Calculated properties

1. Al (Fm-3m), cleavage through a sheet of Ir on Al sites in the (111) plane, 3.63 Ir per nm² or 1 per 4 primitive cells of the plane, neutral cell, cut between atomic planes 2.30 Å apart: r²SCAN energy per unit area to pull the two half-crystals rigidly apart by 2.2 Å 1.995 J m⁻², unrelaxed cleavage energy at full separation 2.221 J m⁻²
2. near-interface Ge dangling bond with two Si and one Ge back-bonds at SiO2 on strain-relaxed Si0.75Ge0.25(001), 0.9 Å into the Si0.75Ge0.25 from interface 1, total charge +1, reaction: Ge-H + H on an anion → bare Ge + H2: r²SCAN (remark: one path at one site in one model; the reactants have a lower arrangement; the same calculation in HSE06 missed its lab check) barrier for the forward reaction 0.23 eV, energy difference between final and initial states, E_f − E_i -0.23 eV